First-principles data

Au2CS3 in P21/m; LDA; density of states within about 0.4 eV of the Fermi level: 0.110 states/eV per atom
Na2PbOTe in P4/mmm; WC; onset of strong absorption (10 per μm): 0.802 eV; reflectance at 589 nm: 45.91 %; refractive index at 589 nm: 4.236; extinction coefficient at 589 nm: 1.977; refractive index at 193 nm: 1.371; extinction coefficient at 193 nm: 1.569